Computed values

We ran HSE on HgSi6O12 in Cmc2_1 and found that its calculated least direct gap is 3.91 eV and its calculated band gap with spin-orbit coupling is 3.77 eV. When CsSc3Te4 in R-3m is calculated with r²SCAN, the bulk modulus is 44 GPa. When CsNO2 in P3_121 is calculated with r²SCAN, the formation energy is -0.97 eV/atom. When CsNO2 (Pm-3m) is measured, the formation enthalpy is -85 kcal/mol (298 K). When Zn2V3O8 in P4_332 is calculated with r2SCAN+U+rVV10, the volume is 10.9 Å³/atom. When a neutral O vacancy in Ag5Ga6O12 in I-4 (O-rich) is calculated with r²SCAN, the formation energy is 1.91 eV. We ran r2SCAN, at 300 K with vibrations on Ta4Ag3Al4C2 in P-3m1 and found that its volume at 300 K with vibrations by r2SCAN is 15.45 Å³ per atom. We ran r²SCAN on La7Al4B36 in I4/mmm and found that its magnetic moment is 0.00 μB/atom. When IrPS in P2_13 is calculated with HSE, the formation energy is -0.95 eV/atom. When the GeSb2S4(0001) surface in R-3m is calculated with r2SCAN+rVV10, the surface energy is 0.15 J/m2. When the (010) surface of PbHfS3 in Pnma is calculated with r²SCAN, the surface energy is 0.48 J/m2. We ran r²SCAN on Ac3SnS2 in Pmma and found that its bulk modulus is 59 GPa. When Cs12Zn5GeSe12 in P1 is calculated with r2SCAN+rVV10, the bulk modulus is 18 GPa.